{"formula": "Cl-covered Ru(10-10) at a coverage of 13.1 Cl atoms/nm², starting from the clean surface", "case": "0.92 nm² cell", "xc": "r²SCAN+rVV10", "remark": "a rebuilt layer, which a real surface needn't reach; from a provisional projection; r2SCAN+rVV10's magnetism here may be an artefact", "⟨ICOHP⟩ of intact Ru–Ru back bonds, before modification, surface Ru sites taking up 1 added Cl [eV]": -1.55, "mean ICOHP of the intact Ru–Ru back bonds after modification, for surface Ru bonded to 1 added Cl [eV]": -1.55}